{"formula": "bond scission in SiBr3CH3* to give SiBr3* and CH3* on ZrSi2(021) with Si termination (axis convention c < a < b)", "xc": "r2SCAN+rVV10//rev-vdW-DF2", "remark": "not checked against measurements", "reaction energy (each species adsorbed separately) [eV]": -1.32}
{"formula": "Ru (ruthenium metal)", "sg": "P63/mmc", "case": "pair of off-center substitutional Cl atoms on Ru sites, 96-site supercell, Cl pair at 2.84 Å on lattice sites 2.71 Å apart, no neighbours of the host in common, 3 Ru neighbours per Cl", "xc": "r²SCAN", "change in the relaxation volume on pairing [Å³]": 0.0, "largest displacement of a host atom [Å]": 0.13, "Bader charge of Cl [e]": -0.48, "shortest Cl-Ru distance [Å]": 2.30, "displacement of Cl off the lattice site [Å]": 0.56}
{"formula": "RuSi", "sg": "Pm-3m", "case": "dissolved Y, rich limits set by the pure elements or spontaneous vacancies, ignoring other compounds", "xc": "PBEsol on r2SCAN geometries", "remark": "the same calculation in r2SCAN missed its lab check; may not be converged with the cell's size; this route is in doubt", "equilibrium activation energy of diffusion by Ru vacancies, from its most stable site (Ru-rich) [eV]": 7.24, "equilibrium activation energy of diffusion by Ru vacancies, from its most stable site (Si-rich) [eV]": 4.48}
{"formula": "α-cristobalite SiO2(101) surface with 4.9 single silanol groups per nm²", "case": "band of the symmetric C-H stretch of CH3 bonded to N (2 modes per cell) at the reacting site before the step O-Hf(C5H5)(NMe2)(OH)* + H2O → O-Hf(C5H5)(OH)2* + HNMe2 (earlier: HfCp(NMe2)3 binds at O-H and loses NMe2 as HNMe2, then H2O replaces the grafted group's NMe2 with OH, releasing HNMe2), 1.6 nm² per periodic cell", "xc": "PBEsol", "remark": "not checked against measurements; rough, from few k-points", "infrared intensity (per cell, summed over both in-plane directions) [km/mol]": 110}
{"formula": "wurtzite-structure ZnS with 33.3% of its cation sites occupied by Ca", "case": "zero stress, single Zn32Ca16S48 SQS, monodomain state", "xc": "PBEsol", "remark": "not checked against measurements; uncertain, as one strain is very soft", "piezoelectric constant d33 [pm/V]": 24.6, "piezoelectric constant d31 [pm/V]": -9.4, "piezoelectric constant d15 [pm/V]": -22.3}
{"formula": "tetragonal strontium titanium oxide", "sg": "I4/mcm", "case": "Cr on the Ti site, spin state with total moment 0 μB for defect charge +2 and 1 μB for defect charge +1", "xc": "HSE06", "remark": "the same atoms are lower as another defect; depends on the cell's size; may include a distortion of the host itself; such barriers missed their lab check, and real ones can be far lower", "classical capture barrier from the configuration-coordinate curves (electron capture at charge +2) [eV]": 0.82, "Marcus capture barrier (electron capture at charge +2) [eV]": 0.83, "classical capture barrier from the configuration-coordinate curves (hole capture at charge +1) [eV]": 0.04, "Marcus capture barrier (hole capture at charge +1) [eV]": 0.04}
{"formula": "ordered In0.25Al0.75As", "sg": "P-43m", "case": "Pt on the In site, chemically ordered alloy", "xc": "DD-RSH-CAM", "remark": "spin-orbit coupling matters here, and is left out; less sure for a partly filled d or f shell", "transition level above valence band (+1/0) [eV]": 0.54, "transition level below conduction band (+1/0) [eV]": 1.72, "transition level above valence band (0/-1) [eV]": 1.15, "transition level below conduction band (0/-1) [eV]": 1.11, "transition level above valence band (-1/-2) [eV]": 1.66, "transition level below conduction band (-1/-2) [eV]": 0.60}
{"formula": "a single Ag adatom on Rh(110)", "xc": "r2SCAN+rVV10", "remark": "this method missed its lab check on barriers; the slab's magnetism may be an artefact", "hopping diffusion barrier in the easiest direction [eV]": 0.425, "hopping diffusion barrier in the second easiest direction [eV]": 1.011, "barrier for exchange with a surface atom [eV]": 0.976}
{"formula": "rutile (titania)", "case": "Al–H complex (Al_Ti–H_i), charge 0, atom: Al with 6 O at 1.87 to 1.96 Å, part of the defect", "xc": "r2SCAN ΔSCF", "remark": "such values missed their lab check, which had only other elements", "core-level Al 2p binding-energy shift (relative to Al on Ti's site at charge -1) [eV]": 0.06, "initial-state part of the Al 2p shift (relative to Al on Ti's site at charge -1) [eV]": 0.03, "final-state (screening) part of the Al 2p shift (relative to Al on Ti's site at charge -1) [eV]": 0.03}
{"formula": "tetragonal germanium oxide", "case": "Al–N complex (Al_Ge–N_O), charge +1, spin 1/2, about C1 symmetry, nucleus: Ge with 5 O at 1.84 to 1.92 Å and 1 N at 1.94 Å, 1.94 Å from the atom with the most spin", "xc": "HSE06", "remark": "this charge is never the stable one; the isotropic part lacks core polarization", "isotropic ⁷³Ge hyperfine coupling a [MHz]": 13.9, "axial ⁷³Ge hyperfine coupling b (A∥ = a + 2b) [MHz]": 0.39}
{"formula": "gaseous CpH", "case": "name: cyclopentadiene", "xc": "G0W0@ωB97X-D3(BJ)//ωB97X-D3(BJ)", "remark": "not checked against measurements", "binding energy of occupied level 10 (counted from the highest, with levels of like energy grouped) [eV]": 22.6, "binding energy of occupied level 11 (counted from the highest, with levels of like energy grouped) [eV]": 22.7, "binding energy of occupied level 12 (counted from the highest, with levels of like energy grouped) [eV]": 26.7}
{"formula": "a Si dangling bond (backed by two N and one O) with added O near the interface of Si2N2O on Si(001)", "case": "3.4 Å into the amorphous Si2N2O from interface 2", "xc": "HISS", "remark": "one site in one model; the site was built around H, so may be tight; a lower structure may be missing; the passivant also bonds to other atoms; not checked against measurements", "passivation reaction energy (negative if exothermic) exchanging atoms with O2 molecules (Fermi level at mid-gap of Si) [eV]": -3.13, "passivation reaction energy (negative if exothermic) from H2O, releasing H2 (Fermi level at mid-gap of Si) [eV]": -0.37}
{"formula": "bare β-Si3N4(0001)", "case": "C atom (bonded to 3 H and C; one of 2 alike) of intact adsorbed AlMe2(OiPr), coverage 0.67 per nm²", "xc": "r2SCAN on r2SCAN+rVV10 geometries", "remark": "the surface is metastable, as it has a lower form; at best metastable, as a reacted form is lower", "Bader charge of C (ground state) [e]": 0.06, "Bader charge of C (with the core hole, counting its charge) [e]": -1.09, "adsorbate's gain of Bader electrons with the core hole (which overstates the charge transfer)": 0.11, "range of the initial-state C 1s shifts over the like atoms (highest less lowest) [eV]": 0.14}
{"formula": "gas-phase insertion reaction of SiF2 with ZrF4 giving Zr(SiF3)F3", "xc": "PBE0-D3(BJ)//ωB97X-D3(BJ)", "remark": "the same calculation in ωB97M-V missed its lab check on transition metals' reaction enthalpies; a species has a lower isomer", "reaction enthalpy at 298 K [kJ/mol]": -63.8}
{"formula": "In-Ga-Zn oxide (amorphous, 2:3:1 metal atomic ratio)", "case": "Ga atom (bonded to 5 O; 2.85 Å from the defect) at interstitial H (charge -1; as a hydroxyl; nearest metals Ga at 2.5 Å, In at 2.7 Å, Ga at 2.9 Å, In at 2.9 Å and Ga at 3.1 Å)", "xc": "LAK on r2SCAN geometries", "remark": "such values missed their lab check; a learned potential made the glass; metals trap two of the electrons, and in HSE06 such forms are almost never as stable as charge +1", "quadrupole coupling C_Q of ⁷¹Ga [MHz]": -26.2}
{"formula": "N_O accompanied by added F near the interface of an a-SiO2 layer on a-InGaZnO4 (model #2)", "case": "3.5 Å from interface 1 on the amorphous InGaZnO4 side", "xc": "TASK", "remark": "one site in one model; includes a wider rearrangement of the stack; an unsure charge correction; its depth differs with its charge; the same calculation in HSE06 missed its lab check", "transition level above valence band of amorphous InGaZnO4 (+4/-2) [eV]": 1.33}
{"formula": "reaction MoCp(CO)2(NO)* → MoCp(CO)(NO)* + CO* on Mo(321) precovered with 6.6 CO per nm²", "case": "slab cell with a surface area of 1.67 nm²", "xc": "rev-vdW-DF2", "remark": "the saddle has no imaginary mode on a rigid slab", "Mo-C distance in the transition state (breaking bond) [Å]": 3.18, "net Bader charge on the adsorbate in the transition state [e]": -2.78, "zero-point correction to the forward barrier [eV]": -0.02}
{"formula": "amorphous In-Zn oxide (In:Zn = 1:2)", "case": "O atom (bonded to 2 In and 2 Zn; 3.04 Å from the defect) at an O vacancy with one H 2.4 Å away (charge -1; as H on metal; the missing O was bonded to 2 In and 2 Zn; the metals nearest to the vacant site are In at 1.8 Å, Zn at 2.2 Å, In at 2.4 Å, Zn at 2.4 Å and Zn at 3.5 Å)", "xc": "r²SCAN", "remark": "not checked against measurements; a learned potential made the glass; it may ionize in a larger cell; metals trap two of the electrons, and in HSE06 such forms are almost never as stable as charge +1; without the cell's charged background, about 0.2 eV higher per unit of positive charge; with the core hole its sign may differ", "initial-state O 1s binding-energy shift (relative to its element's mean in the defect-free film) [eV]": -0.23, "initial-state O 1s binding-energy shift (relative to the same atom without the defect) [eV]": -0.08}
{"formula": "amorphous In-Zn-O with In:Zn = 5:1", "case": "O atom (bonded to 3 In and 1 Zn; 3.03 Å from the defect) at an O vacancy holding two H (charge 0; as two H on metals; the missing O was bonded to 3 In; nearest metals In at 1.8 Å, In at 2.3 Å, In at 2.4 Å, In at 3.1 Å and In at 3.3 Å)", "xc": "LAK on r2SCAN geometries", "remark": "such values missed their lab check; a learned potential made the glass", "quadrupole coupling C_Q of ¹⁷O [MHz]": 1.83}
{"formula": "SiH3CH3 adsorbate on the Si termination of TiSi2(111) (C54 structure) with an existing bromine adlayer of 8.8 atoms nm⁻²", "case": "slab cell with a surface area of 1.36 nm²", "xc": "RPBE//rev-vdW-DF2", "remark": "the same calculation in rev-vdW-DF2 missed its lab check on clean surfaces; the surface itself rearranges; an adsorbed state may be short-lived; the layer has a lower arrangement that the search missed; the search may have missed a lower arrangement of the layer; may include a further rebuilding of the surface; the layer is metastable", "adsorption energy (negative if bound) [eV]": 0.13}
{"formula": "alpha-Al2O3", "sg": "R-3c", "case": "Li on Al's site, net spin 2 μB at charge +2 and 1 μB at charge +1", "xc": "r²SCAN", "remark": "the spin is unsure; one charge would lose its carrier to a band; such energies were too low in their lab check", "vertical emission energy if radiative (electron capture at charge +2) [eV]": 6.70, "vertical photoionization energy (hole release from charge +2) [eV]": 0.45}
{"formula": "C interstitial near the nitrided SiO2/4H-SiC interface on the polar faces", "case": "1.8 Å into the amorphous SiO2 from interface 1, the Si face, (0001), of 4H-SiC against nitrided SiO2, bonded to 1 C + 1 H at charge +2, bonded to 1 C + 2 Si at charge -2", "xc": "HISS", "remark": "one site in one model; a metastable level in HSE06; its rebonding leaves an atom further out short of a bond; the defect moves or rebonds away from this site; not converged with the cell's size; the same calculation in HSE06 missed its lab check", "transition level above valence band of 4H-SiC (+2/+1) [eV]": 0.91}
{"formula": "the reactant complex of the gas-phase protolysis ReF6 + (CH3)3CNH2 → Re((CH3)3CNH)F5 + HF", "case": "doublet", "xc": "PW6B95-D3(BJ)//ωB97X-D3(BJ)", "remark": "not checked against measurements; strong spin-orbit coupling is left out", "enthalpy at 298 K relative to the separated reactants [kJ/mol]": -76.7}
{"formula": "glassy In2O3", "case": "In atom (bonded to 5 O; to 6 O without the defect; 2.52 Å from the defect) at an O vacancy (charge +2; the missing O was bonded to 3 In; nearest metals In at 2.1 Å, In at 2.2 Å, In at 2.5 Å, In at 3.4 Å and In at 3.8 Å)", "xc": "r²SCAN", "remark": "not checked against measurements; a learned potential made the glass; without the cell's charged background, about 0.2 eV higher per unit of positive charge; with the core hole its sign may differ", "initial-state In 1s binding-energy shift (relative to its element's mean in the defect-free film) [eV]": 0.28, "initial-state In 1s binding-energy shift (relative to the same atom without the defect) [eV]": 0.68}